First-principles data

underdense amorphous InGaZnO$_4$ of density 5.53 g/cm³, In atom (neighbours O at 2.06, 2.08, 2.10, 2.21 and 2.40 Å; nearest metal Ga at 3.00 Å; 4.39 Å from the defect) at an O vacancy holding one H (charge 0; as H on metal; the missing O was bonded to 2 In and 1 Ga; nearest metals In at 1.9 Å, Ga at 2.0 Å, In at 2.2 Å, Zn at 3.9 Å and Zn at 3.9 Å); HSE06 on r2SCAN geometries (remark: not checked against measurements; a learned potential made the glass; this method's Ga and In couplings were 30 to 70% too small in two measured radicals; the isotropic part lacks core polarization; this form is never the stable one in HSE06); ¹¹⁵In Fermi contact hyperfine coupling 98.0 MHz; ¹¹⁵In hyperfine interaction along the principal axis of weakest coupling 97.0 MHz; principal hyperfine parameter A$_{ii}$ of ¹¹⁵In (second largest in magnitude) 98.0 MHz; ¹¹⁵In HFCC (largest-magnitude principal component) 100 MHz
a-InGaZnO (In:Ga:Zn = 2:1:3), In atom (neighbours O at 2.08, 2.10, 2.14, 2.16 and 2.16 Å; nearest metal Zn at 2.93 Å; 5.45 Å from the defect) at an O vacancy (charge +1; the missing O was bonded to 2 In and 2 Zn; nearest metals In at 1.8 Å, Zn at 1.8 Å, Zn at 2.4 Å, In at 2.4 Å and Zn at 3.7 Å); LAK on r2SCAN geometries (remark: not checked against measurements; a learned potential made the glass; it may ionize in a larger cell; the isotropic part lacks core polarization; this form is never the stable one in HSE06); ¹¹⁵In Fermi contact hyperfine coupling 51.4 MHz; ¹¹⁵In hyperfine interaction along the principal axis of weakest coupling 48.3 MHz; principal hyperfine parameter A$_{ii}$ of ¹¹⁵In (second largest in magnitude) 48.7 MHz; ¹¹⁵In HFCC (largest-magnitude principal component) 57.1 MHz
amorphous indium-gallium oxide (1:2 In:Ga), In atom (neighbours O at 2.06, 2.10, 2.11, 2.17 and 2.30 Å; nearest metal Ga at 2.92 Å; 4.73 Å from the defect) at an O vacancy (charge +1; the missing O was bonded to 2 In and 1 Ga; nearest metals Ga at 1.9 Å, In at 2.1 Å, In at 2.4 Å, Ga at 3.0 Å and Ga at 3.4 Å); HSE06 on r2SCAN geometries (remark: not checked against measurements; a learned potential made the glass; this method's Ga and In couplings were 30 to 70% too small in two measured radicals; the isotropic part lacks core polarization; this form is never the stable one in HSE06); ¹¹⁵In Fermi contact hyperfine coupling 113 MHz; ¹¹⁵In hyperfine interaction along the principal axis of weakest coupling 109 MHz; principal hyperfine parameter A$_{ii}$ of ¹¹⁵In (second largest in magnitude) 109 MHz; ¹¹⁵In HFCC (largest-magnitude principal component) 122 MHz
a-InGaZnO (In:Ga:Zn = 5:1:3), In atom (neighbours O at 2.12, 2.12, 2.13, 2.18, 2.39 and 2.50 Å; nearest metal Zn at 3.01 Å; 5.82 Å from the defect) at an O vacancy holding one H (charge 0; as H on metal; the missing O was bonded to 2 In, 1 Ga and 1 Zn; nearest metals Ga at 2.0 Å, In at 2.1 Å, In at 2.2 Å, Zn at 2.4 Å and In at 3.4 Å); LAK on r2SCAN geometries (remark: not checked against measurements; a learned potential made the glass; the isotropic part lacks core polarization; this form is never the stable one in HSE06); ¹¹⁵In Fermi contact hyperfine coupling 27.0 MHz; ¹¹⁵In hyperfine interaction along the principal axis of weakest coupling 25.6 MHz; principal hyperfine parameter A$_{ii}$ of ¹¹⁵In (second largest in magnitude) 25.7 MHz; ¹¹⁵In HFCC (largest-magnitude principal component) 29.6 MHz